Computed values

We ran rev-vdW-DF2 on the (001) surface of HfRhAl in Pnma (11.2 Å film) and found that its density of states N(E) averaged over approximately EF ± 0.2 eV is 0.565 states/eV per atom. When a neutral Zr-on-Ti antisite in ZrTiN2 in I41/amd (32-atom cell) is calculated with HSE03, the density of states N(E) averaged over approximately EF ± 0.4 eV is 0.355 states/eV per atom. We ran HSE06 hybrid DFT on the (010) surface plane of orthorhombic Cu₂SiS₃ in Fdd2 (16.5 Å thick) and found that its E_vac − E_CBM is 3.93 eV. We ran DFT (PBEsol) on AlIn3S4 in Pm and found that its directionally averaged hole effective mass (harmonic mean) is 0.421 m_0, its shear modulus (VRH average) is 21.12 GPa, its modulus of elasticity (Hill average) is 52.03 GPa, its Γ-point frequency of the computational cell's topmost phonon branch is 414.8 cm-1, its polycrystalline Poisson's ratio ν (Hill average) is 0.232 and its polycrystalline longitudinal sound velocity is 3.613 km s⁻¹. We ran HSE06 hybrid DFT on the (001) surface plane of β-zinc molybdenum oxide (9.7 Å thick) and found that its surface energy σ is 0.55 J/m2. We ran N12-SX on monoclinic Sr₁₂Cd₈GeP₁₅ in Cm and found that its calculated HOMO-LUMO gap is 0.000 eV. We ran GAM on monoclinic Sc₄SbS₂ in P2₁/m and found that its density of states N(E) averaged over approximately EF ± 0.4 eV is 0.588 states/eV per atom. We ran r2SCAN meta-GGA on the (110) surface plane of tetragonal Ir₄Zn₅ in I4/mmm (16.9 Å thick) and found that its WF is 5.11 eV. When a neutral Ta interstitial in Ta2NbMoSe8 in Imm2 (24-atom cell) is calculated with r²SCAN+rVV10 (remark: doubtful: the cells may differ in a second way, such as a distortion that only some of them made, so their differences needn't come from the stated change), the density of states N(E) averaged over approximately EF ± 0.4 eV is 0.412 states/eV per atom. We ran TASK on RhAl5 in I4/mcm and found that its density of states N(E) averaged over approximately EF ± 0.4 eV is 0.231 states/eV per atom. When the (110) surface plane of orthorhombic BaAsF in Cmcm (8.5 Å thick) is calculated with HSE06 hybrid DFT (remark: doubtful), the WF is 2.05 eV. We ran r²SCAN-L on a neutral Rh vacancy defect (Vac_Rh) (site 3 of 3) in orthorhombic Sc₆Rh₅Ge in Immm (24-atom simulation cell) and found that its density of states N(E) averaged over approximately EF ± 0.4 eV is 0.555 states/eV per atom. We ran SOGGA11 on trigonal Nb₅WC₃ in P3m1 and found that its density of states N(E) averaged over approximately EF ± 0.4 eV is 0.450 states/eV per atom. We ran OFR2 on neutral Fe on the Ni site (Fe_Ni) in cubic Sr₂FeNiO₆ in Fm3̄m (40-atom simulation cell) (remark: doubtful) and found that its density of states N(E) averaged over approximately EF ± 0.4 eV is 0.361 states/eV per atom, its spin polarization near the Fermi level is -19.80 % and its cell spin magnetic moment is 20.19 μ_B. We ran r2SCAN meta-GGA on the (100) surface of stannite Cu2CdGeSe4 in I-42m (11.5 Å film) and found that its ionisation energy is 5.79 eV. We ran DFT (PBEsol) on the (112̄0) surface plane of trigonal Ti₃TaAl₂C₂ in P3m1 (6.1 Å thick) and found that its WF is 3.44 eV. When cubic HoAuPb in F4̄3m is calculated with HSE12s, the density of states N(E) averaged over approximately EF ± 0.2 eV is 1.415 states/eV per atom, the spin polarization near the Fermi level is -64.23 % and the maximum site-projected spin moment is 3.247 μ_B. We ran DFT (PBEsol) on Cu substituting for Rh (9-fold site) in YRh4Ga6 in P-6m2 (1 in 12) and found that its ΔE_sub is 1.20 eV. When tetragonal TaIr₂Cu in P4/mmm is calculated with HSE06 hybrid DFT, the density of states N(E) averaged over approximately EF ± 0.4 eV is 0.177 states/eV per atom. When the (110) surface plane of tetragonal MnFe₈ in I4/mmm (5.9 Å thick) is calculated with DFT (PBEsol), the magnetic moment per atom is 2.13 μB/atom. When the (100) surface plane of orthorhombic InGaNSb in Pmn2₁ (7.6 Å thick) is calculated with r2SCAN meta-GGA, the ionisation energy is 5.09 eV. When tetragonal zircon bismuth vanadium tetraoxide in I4₁/amd is calculated with M08-HX, the calculated largest energy gap near the Fermi level is 7.033 eV and the calculated HOMO-LUMO gap is 7.033 eV. When the (11-20) surface of ScZrN2 in R-3m (11.2 Å film) is calculated with DFT (PBEsol), the surface energy σ is 3.01 J/m2. When hexagonal barium nickel trioxide (BaNiO₃) in P6₃mc is calculated with DFT (PBEsol), the calculated largest energy gap near the Fermi level is 1.064 eV and the calculated HOMO-LUMO gap is 1.064 eV.